DFT results

crystal & symmetry & case & method & lowest optical-branch frequency at the BZ center (negative for an imaginary mode) [cm⁻¹] \\
\hline
HfSSe & P3m1 & +0.5% biaxial strain in the (0001) plane & DFT (LDA) & 110.2 \\
rhombohedral MoSnLi$_{2}$O$_{6}$ & R-3 & (0001) plane strained biaxially by -3% & DFT (LDA) & 176.6 \\
CoB & Cmcm & +2.4% uniaxial strain along [100], other dimensions held & PET-OMat-S (machine-learned potential) & 165.7 \\
FeSbAs & Pmn21 & - & DFT-PBE & 90.80 \\
1T-NbSe2 & P-3m1 & -1.5% biaxial strain in the (0001) plane & PBE+D3(BJ) & 151.9 \\
MgGeTi2O6 & R3 & - & DFT-r2SCAN & -78.97 \\
rhombohedral Nb$_{3}$Ta$_{4}$C$_{7}$ & R-3m & - & PET-OMat-S (machine-learned potential) & 63.15 \\
tetragonal In$_{4}$PAs$_{3}$ & I-42m & - & GFN1-xTB (tight binding) & 18.84 \\
anatase titanium dioxide & - & -0.75% [001] uniaxial strain & GFN1-xTB (tight binding) & -61.09 \\
In3Al2P5 & Imm2 & - & MACE-MPA-0 (machine-learned potential) & 62.73 \\
orthorhombic NbVLi$_{2}$O$_{6}$ & Amm2 & - & DFT-PBE & 27.07 \\
HfZr & P-6m2 & - & MACE-MPA-0 (machine-learned potential) & 66.34 \\
tetragonal Nb$_{2}$ZrBa$_{3}$O$_{9}$ & P4/mmm & - & SevenNet-l3i5 (machine-learned potential) & 64.62 \\
smithsonite (zinc carbonate) & - & at p = 5 GPa & DFT-PBEsol & 148.9 \\
tetragonal HgNi$_{2}$Si & P4/mmm & at p = 16 GPa & PET-OMat-S (machine-learned potential) & 92.12 \\
hexagonal Ga$_{2}$SeS & P6$_{3}$mc & - & PBE+D3(BJ) & 23.85 \\